Calculations on Cs2NiTeO6 in P-3m1 with HSE06 yield a calculated E_gap of 3.02 eV. With MS2, we obtain for ScGaB2O6 in R-3 a CBM effective mass of 1.67 m_e. With HSE06, we obtain for wurtzite-stannite Cu2HgSiSe4 an optical absorption threshold at 10 per micron of 2.217 eV, a R(589 nm) of 28.32 %, a 589 nm refractive index of 3.220, an extinction coefficient at 589 nm of 0.398, a 193 nm refractive index of 2.258 and an extinction coefficient at 193 nm of 1.422. With r²SCAN, we obtain for ScCoZn in Imma (+2% biaxial strain in the (100) plane) a volume of 14.9 Å3/atom. Calculations on In2Ga3Al3As8 (indium gallium aluminum arsenide) in P3m1 (-1.6% equibiaxial strain in (10-10)) with HSE06 yield a calculated minimum direct band gap of 1.139 eV. With r²SCAN, we obtain for WPd3Cu2 in P4/mmm (+1% biaxial strain in the (001) plane) a volume of 13.9 Å3/atom. Calculations on Ga3Al2P2Sb3 in I-4m2 (+3% shear strain between [110] and [001]) with B1WC yield a calculated minimum direct band gap of 0.946 eV. Calculations on CdSiAsP in I212121 with r²SCAN yield a ΔEf of -0.24 eV atom⁻¹. Calculations on Sr4CrFeO6 (strontium chromium iron oxide) in C2/m ([001] axis strained uniaxially by -0.8%) with PBEsol (remark: doubtful) yield a volume of 14.0 Å3/atom. With rVV10, we obtain for GeH3BCl5NSi in P21/m a CBM effective mass of 2.30 m_e. Calculations on Si2H2Cl4 in P21/c (at 4 GPa) with SevenNet-0+D3(BJ) (machine-learned potential) yield a volume of 17.8 Å3/atom. With DD-r²SCANH, we obtain for CaSrTi2O6 (calcium strontium titanium oxide) in I-42m (at 4 gigapascals) a calculated minimum direct band gap of 3.996 eV. With PBEsol+DMFT, we obtain for MoGa12 intermetallic in Im-3 a calculated E_gap of 0.00 eV. Calculations on Ta3VS6Se2 in P3m1 with r²SCAN yield a calculated E_gap of 0.00 eV. With MACE-MPA-0 (machine-learned potential), we obtain for Ti2Mn3Au intermetallic in P63/mmc (remark: without LO-TO splitting) a highest optical phonon frequency at Γ of 266 cm⁻¹. With r²SCAN, we obtain for Mg2CdZnTe4 (magnesium cadmium zinc telluride) in I-42m a volume of 32.7 Å3/atom.